[r2SCAN] hexagonal Ru3Hf3Ge2Si (space group P-62m): cell length a = 6.721 Å, cell parameter along the c axis = 3.656 Å, density = 11.75 g/cm^3, avg. NN distance r_NN = 2.577 Å, mean Hf–neighbor distance (11 nearest neighbors) = 2.881 Å
[r2SCAN] L12 PtFe3 (space group Pm-3m), palladium at the platinum position, substituted fraction x = 1/8: cell length a = 3.743 Å, mean dopant-site bond length (CN = 12) = 2.642 Å, per-atom volume change ΔV/V_0 = -0.073 %